First-principles data

Task: estimate the ωB97M-V//ωB97X-D3(BJ) result for the gas-phase dissociative electron attachment e⁻ + InMe(AsH3) → In(AsH3)⁻ + CH3 (remark: not checked against measurements).
Answer: thermochemical threshold at 0 K 2.00 eV

Q: What does B2GP-PLYP-D3(BJ)//ωB97X-D3(BJ) give for electron-impact cracking of MoBr(CO)3 gas to MoBr(CO)2⁺ + CO + 2e⁻ (remark: not checked against measurements; a ground state's spin is unsure)?
A: The thermochemical threshold at 0 K is 9.91 eV.

Q: What does B2GP-PLYP-D3(BJ)//ωB97X-D3(BJ) give for electron-impact cracking of RhCl4 gas to RhCl3⁺ + Cl + 2e⁻ (remark: not checked against measurements; a ground state's spin is unsure)?
A: The thermochemical threshold at 0 K is 11.82 eV.

Q: What does ωB97M-V//ωB97X-D3(BJ) give for dissociative electron ionization of gaseous InH<sub>3</sub>(NH<sub>3</sub>) to InH<sub>3</sub>⁺ (as an ion–neutral complex), NH<sub>3</sub> and 2 electrons (remark: not checked against measurements)?
A: The thermochemical threshold at 0 K is 10.36 eV.

Q: What does r²SCAN-D4//ωB97X-D3(BJ) give for the gas-phase dissociative electron attachment e⁻ + MgCl(NHtBu) → Mg(NHtBu)⁻ + Cl (remark: not checked against measurements)?
A: The thermochemical threshold at 0 K is 3.85 eV.

Q: What does B2GP-PLYP-D3(BJ)//ωB97X-D3(BJ) give for the gas-phase dissociative ionization e⁻ + Zr(OEt)4 → Zr(OEt)3⁺ + OEt + 2 e⁻ (remark: not checked against measurements; a structure keeps a stray imaginary mode)?
A: The thermochemical threshold at 0 K is 10.60 eV.

Q: What does PBE0-D3(BJ)//ωB97X-D3(BJ) give for the gas-phase dissociative ionization e⁻ + ZrMeF3 → ZrF3⁺ + CH3 + 2 e⁻ (remark: not checked against measurements)?
A: The thermochemical threshold at 0 K is 11.00 eV.

Task: estimate the PBE0-D3(BJ)//ωB97X-D3(BJ) result for the gas-phase dissociative ionization e⁻ + GaH2(NMe2) → GaH2⁺ + NMe2 + 2 e⁻ (remark: not checked against measurements).
Answer: thermochemical threshold at 0 K 10.33 eV

Task: estimate the CCSD(T)//ωB97X-D3(BJ) result for the gas-phase dissociative ionization e⁻ + LaCl2(OMe) → LaCl(OMe)⁺ + Cl + 2 e⁻ (remark: not checked against measurements).
Answer: thermochemical threshold at 0 K 10.57 eV

Task: estimate the r²SCAN-D4//ωB97X-D3(BJ) result for the gas-phase dissociative ionization e⁻ + WHF4 → WHF3 + F⁺ + 2 e⁻ (remark: not checked against measurements).
Answer: thermochemical threshold at 0 K 22.65 eV

Q: What does CCSD(T)//ωB97X-D3(BJ) give for the electron-induced cleavage of a free RhH(CO)<sub>3</sub> molecule into neutral RhH(CO)<sub>2</sub>, the CO⁺ fragment ion and 2 outgoing electrons (remark: not checked against measurements)?
A: The thermochemical threshold at 0 K is 15.45 eV.

Q: What does PBE0-D3(BJ)//ωB97X-D3(BJ) give for dissociative ionization of gas-phase CrOF<sub>3</sub> by electron impact to give CrF<sub>3</sub>⁺ + O + 2e⁻ (remark: not checked against measurements)?
A: The thermochemical threshold at 0 K is 14.89 eV.

Task: estimate the ωB97M-V//ωB97X-D3(BJ) result for the gas-phase ion-pair formation e⁻ + GeH2MeCl → GeH2Me⁺ + Cl⁻ + e⁻ (remark: not checked against measurements).
Answer: thermochemical threshold at 0 K 7.90 eV

Q: What does CCSD(T)//ωB97X-D3(BJ) give for the gas-phase dissociative electron attachment e⁻ + AlEt → Al⁻ + C2H5 (remark: not checked against measurements)?
A: The thermochemical threshold at 0 K is 2.34 eV.

Task: estimate the ωB97M-V//ωB97X-D3(BJ) result for the gas-phase dissociative electron attachment e⁻ + Si(CH2Ph)(OMe)3 → Si(OMe)3⁻ + CH2Ph (remark: not checked against measurements).
Answer: thermochemical threshold at 0 K 2.21 eV

Task: estimate the PBE0-D3(BJ)//ωB97X-D3(BJ) result for the gas-phase dissociative ionization e⁻ + Si(OH)2(OMe) → Si(OH)2 + OCH3⁺ (rearranged) + 2 e⁻ (remark: not checked against measurements).
Answer: thermochemical threshold at 0 K 10.17 eV